Calculated properties

With HSE06, we obtain for an atomically thin sheet of ScInTe₃ (space group #36) (1-layer) a calculated band gap of 1.27 eV.
With r2SCAN, we obtain for Rb2IrClBr5 (space group I4mm) a volume of 31.1 Å³/atom.
With MEAM (force field), we obtain for the (100) CoNi₄Al₅ surface (space group #12) (film thickness 11.7 Å) a surface energy of 2.02 J/m2.
Calculations on the V_O[0] defect (site 1 of 5) in Ca₂CrPO₇ (space group #8) (supercell of 33 atoms) with HSE06 yield a calculated gap between filled and empty levels of 0.412 eV, a net spin moment of the cell of 5 μB and a largest spin moment on one atom of 2.123 μB.
With r2SCAN+D3(BJ), we obtain for Ga₂Se₅ (space group #12) a mean electron mass of 0.23 m_e.
Calculations on ordered TiVGe₀.₅Si₀.₅ (space group #99) with r2SCAN+rVV10 yield a density of states within about 0.4 eV of the Fermi level of 0.551 states/eV per atom.
With MACE-MPA-0 (machine-learned potential), we obtain for the (001) HfSeTe surface (space group #216) (film thickness 10.9 Å) a surface energy of 0.32 J/m2.
With r2SCAN+SOC, we obtain for the Cu_Mg[0] defect (13-fold site) in Mg₄IrCu (space group #123) (supercell of 24 atoms) a density of states within about 0.4 eV of the Fermi level of 0.314 states/eV per atom.
With r2SCAN, we obtain for the (112̄0) ScInS₂ surface (space group #166) (film thickness 7.4 Å) an electron affinity of 3.48 eV.
Calculations on the Si_Ge[0] defect (site 1 of 3) in Ge₃Si₆C (space group #44) (supercell of 50 atoms) with HSE06 (remark: doubtful: the average over energy may be far from the value at the Fermi level itself, and can even change the other way) yield a density of states within about 0.4 eV of the Fermi level of 0.024 states/eV per atom.
Calculations on the V_Ca[0] defect in Ca₂Pt₃CuAl₄ (space group #115) (30-atom supercell, elemental reference states) with PBEsol (remark: doubtful: it relaxed to a cell whose proportions differ from the given one's by over 8%) yield a defect formation energy of 3.30 eV.
Calculations on a (100) film of BaRuZnP (about 8 Å thick (on the ordered crystal's own axes), with Ni for the outermost Ru) with HSE06 yield a work function of 2.42 eV.
With MACE-MPA-0 (machine-learned potential), we obtain for Fe8Co6MnNi (space group Fmmm) a transverse speed of sound in a polycrystal of 3.305 km/s and an elastic Debye temperature of 485.0 K.
With r2SCAN, we obtain for the S_F defect in HgGeF₆ (space group #148) (1/24 substitution) a calculated widest gap near the Fermi level of 1.769 eV and a calculated gap between filled and empty levels of 1.769 eV.
With SG4, we obtain for the (110) CaLaZn surface (space group #107) (film thickness 7.6 Å) a work function of 2.80 eV.
With PET-MAD-S 1.6 (machine-learned potential), we obtain for La8PtAu2 (space group C2/m) a volume of 30.3 Å³/atom.